r²SCAN run on ScLa₃O₆ [Amm2], neutral lanthanum vacancy (V_{La}) (site 2 of 2), 30-atom cell finished: largest spin moment on one atom = 0.585 μB
HSE06 run on delafossite CuGaO2 [R-3m], Mo substituting for Ga, 25% Mo (remark: doubtful: two programs disagree under PBEsol) finished: largest spin moment on one atom = 2.531 μB
HSE06 run on triclinic CaGe₂O₅, sodium-on-germanium substitution (Na_{Ge}) (site 1 of 3), 1 in 8 (remark: doubtful: two programs disagree under PBEsol) finished: largest spin moment on one atom = 0.793 μB
HSE06 run on CoVO4 [C2/m], (001) surface, 5.9 Å film finished: largest spin moment on one atom = 1.857 μB
HSE12s run on orthorhombic FeLuO₃(100) [Pnma], 5.5 Å film (remark: doubtful: the result may have an error that comes from the set-up or the analysis) finished: largest spin moment on one atom = 4.127 μB
HSE06 run on WZrMn₂O₈(100) [Cmmm], 9.7 Å film (remark: not the ground state) finished: largest spin moment on one atom = 4.278 μB
WC run on La2FeAlO6 [I4/m] (remark: not the ground state) finished: largest spin moment on one atom = 4.003 μB
PBEsol+SOC run on MoO₃-II, bismuth-on-molybdenum substitution (Bi_{Mo}), 12.5% Bi (remark: doubtful: differences from other cells or methods may come from unequal k-meshes, smearings or other settings) finished: largest spin moment on one atom = 0.685 μB
PBEsol run on MgCoCrS4 [Imma] finished: largest spin moment on one atom = 2.686 μB
HSEsol run on Cu₂Ba₃O₅, (010) surface slab, about 8 Å thick (on the ordered crystal's own axes), with Ca for the outermost Ba finished: largest spin moment on one atom = 0.399 μB
PBEsol+SOC run on MgNi3F8 [R-3m], sheet, 1 layer finished: largest spin moment on one atom = 1.654 μB, largest orbital moment on one atom, in size = 0.164 μB
PBEsol+SOC run on CeKSe₄(100) [P4/nbm], 6.3 Å film finished: largest spin moment on one atom = 0.747 μB, largest orbital moment on one atom, in size = 0.563 μB
PBEsol run on Mo₂FeCsO₈ [P3̄] (remark: not the ground state) finished: largest spin moment on one atom = 3.888 μB
SOGGA11 run on MnMgO₂ [C2/m] finished: largest spin moment on one atom = 4.408 μB
r²SCAN+D4 run on CuFr₂F₅ [P4/mmm] (remark: doubtful: the smearing may have much effect on the result) finished: largest spin moment on one atom = 1.168 μB
r²SCAN run on double perovskite CoFeLa₂O₆(112̄0) [R3̄], 5.4 Å film finished: largest spin moment on one atom = 3.602 μB